Computed values

compound & symmetry & system & theory & remark & step-induced dipole moment μ per edge repeat (μ > 0 lowers the work function) [D] \\
\hline
cobalt disilicide (CoSi$_2$) & - & close-packed B-type step (triangular microfacet) on the (111) surface, fluorite structure, unreconstructed, terrace ending in a whole Si-Co-Si layer, one layer high, from the vicinal (221) surface with terraces 10.8 Å wide, lowest-energy edge termination in PBEsol at midway chemical potentials, whose least coordinated atom is Co with 6 neighbours, stoichiometric & LDA on rescaled PBEsol geometries & rough, as it depends on the slab's thickness; such dipoles came out smaller than the few measured ones & 0.116 \\
NiAl & Pm-3m & step along [011] on the Al-ended (100) surface, unreconstructed, one layer high, from the vicinal (2 -1 1) surface with terraces 4.0 Å wide, second lowest-energy edge termination in PBEsol at midway chemical potentials, whose least coordinated atom is Ni with 8 neighbours, with 1 fewer Al atom per period than the crystal and its terraces would have & RPBE on rescaled PBEsol geometries & such dipoles came out smaller than the few measured ones & -0.217 \\
cubic titanium(III) nitride (TiN) & No. 225 & square-microfaceted, densely packed step (type A) on the (111) surface, terminated by N atoms,, unreconstructed, one layer high, from the vicinal (112) surface with terraces 6.9 Å wide, second lowest-energy edge termination in PBEsol at midway chemical potentials, whose least coordinated atom is Ti with 3 neighbours, with 1.3 fewer N atoms per period than the crystal and its terraces would have & r2SCAN+rVV10 on rescaled PBEsol geometries & run without spin, though a magnetic state lies lower; such dipoles came out smaller than the few measured ones & 1.855 \\
NiSi2 & - & A step (close-packed, with a square microfacet) on the (111) surface, fluorite structure, unreconstructed, terrace ending in a whole Si-Ni-Si layer, one layer high, from the vicinal (223) surface with terraces 15.4 Å wide, second lowest-energy edge termination in PBEsol at midway chemical potentials, whose least coordinated atom is Si with 5 neighbours, with 1 more Si atom per period than the crystal and its terraces would have & RPBE on rescaled PBEsol geometries & rough, as it depends on the slab's thickness; such dipoles came out smaller than the few measured ones & -0.107 \\